Simulation summary

trifluorosulfonium tetrafluoroborate in P2₁3 (element: S) was studied in the Bethe-Salpeter equation for an X-ray absorption spectrum (on r²SCAN's bands), where its cross-section at the first peak of the S K edge by the Bethe-Salpeter equation equals 1.47 Mb.